First-principles data

RPBE at r²SCAN's lattice gives an oxygen self-interstitial paired with germanium on the silicon site (O_i–Ge_Si) in α-quartz SiO2 (charge -2, C1 symmetry) a length of the defect's O-Si bond of 1.678 Å.